{"formula": "V4C7S8", "sg": "P-3", "xc": "DFT-r2SCAN", "density [g/cm³]": 3.06, "energy above competing phases [meV/atom]": 21, "cohesive energy [eV/atom]": 5.67, "states at Fermi level [per eV per atom]": 0.12}
{"formula": "orthorhombic RuReP", "sg": "Pnma", "xc": "DFT-r2SCAN", "density [g/cm³]": 13.33, "energy above competing phases [meV/atom]": 76, "cohesive energy [eV/atom]": 6.09, "states at Fermi level [per eV per atom]": 0.18}
{"formula": "monoclinic ZnAgNaSiS₄", "sg": "Pc", "xc": "r2SCAN+rVV10", "density [g/cm³]": 3.44, "energy above competing phases [meV/atom]": 13, "cohesive energy [eV/atom]": 3.74}
{"formula": "monoclinic TiNa₂TeSe₂", "sg": "C2/m", "xc": "r2SCAN+rVV10", "density [g/cm³]": 4.32, "energy above competing phases [meV/atom]": 16, "cohesive energy [eV/atom]": 3.72}
{"formula": "BaSrO2", "sg": "Fd-3m", "xc": "r2SCAN+rVV10", "density [g/cm³]": 5.63, "energy above competing phases [meV/atom]": 23, "cohesive energy [eV/atom]": 5.36}
{"formula": "rhombohedral ScCaTe₂", "sg": "R3̄m", "xc": "DFT-r2SCAN", "density [g/cm³]": 4.96, "energy above competing phases [meV/atom]": 67, "cohesive energy [eV/atom]": 4.23, "states at Fermi level [per eV per atom]": 0.59}
{"formula": "orthorhombic SnAl₂O₅", "sg": "Pbam", "xc": "DFT-r2SCAN", "density [g/cm³]": 4.27, "energy above competing phases [meV/atom]": 99, "cohesive energy [eV/atom]": 5.74}
{"formula": "Ag2Zn3ThTe2O12", "sg": "I41/acd", "xc": "DFT-r2SCAN", "density [g/cm³]": 7.02, "energy above competing phases [meV/atom]": 37, "cohesive energy [eV/atom]": 4.31}
{"formula": "rhombohedral Nb₂B₂C", "sg": "R3̄m", "xc": "DFT-r2SCAN", "density [g/cm³]": 7.27, "energy above competing phases [meV/atom]": 23, "cohesive energy [eV/atom]": 7.28, "states at Fermi level [per eV per atom]": 0.41}
{"formula": "silver (Ag)", "xc": "DFT-r2SCAN", "density [g/cm³]": 10.36, "energy above competing phases [meV/atom]": 2, "cohesive energy [eV/atom]": 2.87, "states at Fermi level [per eV per atom]": 0.26, "measured": "density 10.5 g/cm³ (pure), cohesive energy 284.6 kJ/mol (fcc)"}
{"formula": "alpha-tin telluride", "xc": "DFT-r2SCAN", "density [g/cm³]": 6.22, "energy above competing phases [meV/atom]": -37, "cohesive energy [eV/atom]": 3.03, "measured": "SnTe (Fm-3m): cohesive energy 568 kJ/mol (heats of formation); SnTe (rock salt, Fm-3m): density 6383 kg/m³ (300 K)"}
{"formula": "orthorhombic RuOBr₂", "sg": "Immm", "xc": "vdW-DF-cx", "density [g/cm³]": 5.66, "energy above competing phases [meV/atom]": 5, "states at Fermi level [per eV per atom]": 0.26}
{"formula": "tetragonal GaInPt₂Ta₂", "sg": "P4̄m2", "xc": "DFT-r2SCAN", "density [g/cm³]": 13.55, "energy above competing phases [meV/atom]": 48, "cohesive energy [eV/atom]": 6.00}
{"formula": "cubic InCu₃", "sg": "Pm3̄m", "xc": "r2SCAN+rVV10", "density [g/cm³]": 9.31, "energy above competing phases [meV/atom]": 50, "cohesive energy [eV/atom]": 3.75, "states at Fermi level [per eV per atom]": 0.27}
{"formula": "cubic Al₃Ag", "sg": "Pm3̄m", "xc": "DFT-r2SCAN", "density [g/cm³]": 4.75, "energy above competing phases [meV/atom]": 96, "cohesive energy [eV/atom]": 3.34, "states at Fermi level [per eV per atom]": 0.32}
{"formula": "tetragonal BiSnPt₂HfSc", "sg": "P4̄m2", "xc": "DFT-r2SCAN", "density [g/cm³]": 11.83, "energy above competing phases [meV/atom]": 11, "cohesive energy [eV/atom]": 5.61}
{"formula": "Sc2V11Ni3", "sg": "P4/mmm", "xc": "DFT-PBEsol", "density [g/cm³]": 6.44, "energy above competing phases [meV/atom]": 36, "states at Fermi level [per eV per atom]": 1.27}
{"formula": "monoclinic NiBiAg₃O₆", "sg": "C2", "xc": "r2SCAN+U", "density [g/cm³]": 7.59, "energy above competing phases [meV/atom]": 93}
{"formula": "rhombohedral Sc₂PdB₃C₃Bi", "sg": "R3", "xc": "DFT-r2SCAN", "density [g/cm³]": 5.62, "energy above competing phases [meV/atom]": 117, "cohesive energy [eV/atom]": 6.04}
{"formula": "monoclinic Co₂NiCaO₆", "sg": "C2/m", "xc": "DFT-r2SCAN", "density [g/cm³]": 4.71, "energy above competing phases [meV/atom]": -23, "cohesive energy [eV/atom]": 5.02}
{"formula": "tetragonal GaSc₂GeO₂", "sg": "P4/mmm", "xc": "DFT-PBEsol", "density [g/cm³]": 4.71, "energy above competing phases [meV/atom]": 129, "states at Fermi level [per eV per atom]": 0.30}
{"formula": "LiHoMgWN4", "sg": "Pna21", "xc": "DFT-r2SCAN", "density [g/cm³]": 6.67, "energy above competing phases [meV/atom]": 14}
{"formula": "Nb3SiO6F6", "sg": "Im-3m", "xc": "DFT-r2SCAN", "density [g/cm³]": 3.77, "energy above competing phases [meV/atom]": 196, "cohesive energy [eV/atom]": 5.86, "states at Fermi level [per eV per atom]": 0.24}
{"formula": "HfO2", "sg": "Pmn21", "xc": "DFT-r2SCAN", "density [g/cm³]": 10.45, "energy above competing phases [meV/atom]": 41, "cohesive energy [eV/atom]": 7.78, "measured": "HfO2 (phase not stated): density 10.108 g/cm³ (X-ray diffraction), cohesive energy 7.98 eV per atom (atomization enthalpy at 298 K, from measured heats, thermochemical cycle)"}